Calculated properties

optB88-vdW//rev-vdW-DF2 gives the bond scission of adsorbed CH3CHCH that gives CH3CCH* and H* on iridium (100) (remark: not checked against measurements) a ΔE_rxn (species adsorbed separately) of -0.96 eV.
r2SCAN-D4/SMD//B3LYP-D4 with no outer waters predicts that the aqueous equilibrium [Ir(H2O)6]³⁺ + C2H7NO ⇌ [Ir(C2H7NO)(H2O)4]³⁺ + 2 H2O (ligand, in any protonation state: ethanolamine) (remark: the same calculation in ωB97M-V/SMD missed its lab check; the method's mean absolute error on like measurements is 10.1 log units) has a log K for binding at 25 °C of 19.0.
r2SCAN ΔSCF on r2SCAN+rVV10 geometries gives a Cl atom (bonded to Sn, and to Hf of the surface) of intact adsorbed SnCl4 on a-HfO2 with OH coverage of 6.7 nm⁻² (adsorbed at an areal density of 0.84/nm²) (remark: not checked against measurements; one small patch, and a learned potential made the glass) a Cl 2p3/2 XPS chemical shift referenced to the Cl atom bonded to Sn in the free SnCl4 molecule of -3.07 eV, an initial-state component of the Cl 2p3/2 binding energy shift with respect to Cl bound to Sn in gaseous SnCl4 of -1.87 eV and a final-state contribution to the Cl 2p3/2 core-level shift relative to Cl bonded to Sn in gas-phase SnCl4 of -1.20 eV.
RPBE on rescaled r2SCAN geometries gives the C_i defect in N1 W1 (#221) (P_CH4 = P_H2 = 1 bar, solid solution only, compounds not considered) (remark: not checked against measurements; beyond the dilute limit, so only a formal value) a log10 of the equilibrium concentration of dissolved C in atoms per host atom at 800 °C of -1.8.
transition-state theory on r2SCAN+rVV10 predicts that an Re monomer at a B step, the kind with triangular microfacets, on Re(0001) (remark: this method missed its lab check on barriers; the prefactor is assumed, and may be tenfold off) has an exchange rate per path for step descent at 25 °C of 0.066 s⁻¹, an exchange rate per path for step descent at 100 °C of 35 s⁻¹, an exchange rate per path for step descent at 250 °C of 45000 s⁻¹ and an exchange rate per path for step descent at 400 °C of 2.4e+06 s⁻¹.
RPBE//r2SCAN+rVV10 predicts that the reaction O-H* + ZnEt2 → O-ZnEt* + C2H6 (first ligand exchange) on hydroxylated monoclinic ZrO2(-111), with 2.3 terminal OH, 2.3 bridging OH and 2.3 H2O per nm² (1.33 nm² cell) (remark: not checked against measurements; other bonds change too) has a net reaction energy including product desorption, from separated reactants to separated products of -0.28 eV, an E_rxn with the gaseous product still adsorbed, relative to the separated reactants of 0.00 eV and an energy required to desorb the gaseous product of -0.28 eV.
ωB97X-D3(BJ) gives the product complex of the gas-phase protolysis Ir(MeCp)(cod) + N2H4 → Ir(NH2NH)(cod) + MeCpH (singlet; MeCpH: 1-methylcyclopentadiene, cod: 1,5-cyclooctadiene) a relative entropy at 298 K and 1 bar (vs. separated reactants) of -194.0 J/(mol K) and a Σq_Hirshfeld (atoms of reactant 1) of -0.06 e.
RPBE//rev-vdW-DF2 gives the reaction SiH3N(CH3)2* → N(CH3)2* + SiH3* on Ni/Si-terminated NiSi(111) precovered with 3.5 N(CH3)2 per nm² (simulation cell of 1.16 nm² in the surface plane) (remark: an adsorbed state may be short-lived; the barrier may be far too high, as the path may not begin at the reactant's lowest pose; the layer rearranges into a higher form than its reference, and a lower one may exist; getting through the layer probably has a higher barrier; the reactant is unbound in this method, so this means little) an energy barrier for the surface reaction from the adsorbed initial state of 2.09 eV.